Simulation summary

When the $\mathrm{V_{B}}$–$\mathrm{C_{B}}$ center in zinc-blende BN (charge -1, spin 1/2, about Cs symmetry, nucleus: B with 4 N at 1.51 to 1.59 Å, 1.51 Å from the atom with the most spin) is calculated with DD-PBE0 on HSE06 geometries, the isotropic ¹¹B hyperfine coupling constant is -18.8 MHz, the dipolar hyperfine coupling T of ¹¹B (A∥ = a$_{iso}$ + 2T) is 2.73 MHz, the ¹¹B nuclear quadrupole coupling eQV_zz/h is 0.49 MHz and the spin density integrated over the atom's Voronoi cell is -0.007 electrons.

When the $\mathrm{P_{Si}}$–$\mathrm{B_{Si}}$ center in sinoite (Si$_{2}$N$_{2}$O) (charge -1, spin 1/2, about C1 symmetry, nucleus: B with 1 O at 1.47 Å and 3 N at 1.57 to 1.59 Å, part of the defect, 3.03 Å from the atom with the most spin) is calculated with hybrid DFT (HSE06) (remark: this charge is never the stable one; in a test radical the isotropic part was over 25% off the all-electron value), the isotropic ¹¹B hyperfine coupling constant is 69.8 MHz and the dipolar hyperfine coupling T of ¹¹B (A∥ = a$_{iso}$ + 2T) is 6.12 MHz.

We ran r²SCAN on HSE06 geometries on B on C's site next to Cl on C's site in 4H-SiC (P63mc) (4H polytype, charge -1, spin 1/2, on the hexagonal site of C and the quasi-cubic site of C, about C1 symmetry, nucleus: B with 4 Si at 1.86 to 1.93 Å, part of the defect, 5.34 Å from the atom with the most spin) (remark: in a test radical the isotropic part was over 25% off the all-electron value) and found that its isotropic ¹¹B hyperfine coupling constant is 0.13 MHz and its dipolar hyperfine coupling T of ¹¹B (A∥ = a$_{iso}$ + 2T) is 0.22 MHz.

When the $\mathrm{C_{i}}$–$\mathrm{B_{C}}$ center in C (No. 227) (charge 0, spin 1/2, about Cs symmetry, nucleus: B with 5 C at 1.54 to 1.89 Å, part of the defect, 1.54 Å from the atom with the most spin) is calculated with hybrid DFT (HSE06) (remark: in a test radical the isotropic part was over 25% off the all-electron value), the isotropic ¹¹B hyperfine coupling constant is -16.5 MHz and the dipolar hyperfine coupling T of ¹¹B (A∥ = a$_{iso}$ + 2T) is 2.15 MHz.

When B on Mg's site next to Ti on Mg's site in MgO (Fm-3m) (charge -1, spin 1, about Cs symmetry, nucleus: B with 1 O at 1.35 Å, 1 Ti at 2.17 Å and 2 Mg at 2.51 Å, part of the defect, 2.17 Å from the atom with the most spin) is calculated with DD-PBE0 on HSE06 geometries, the isotropic ¹¹B hyperfine coupling constant is 97.7 MHz, the dipolar hyperfine coupling T of ¹¹B (A∥ = a$_{iso}$ + 2T) is 14.3 MHz and the spin density integrated over the atom's Voronoi cell is 0.363 electrons.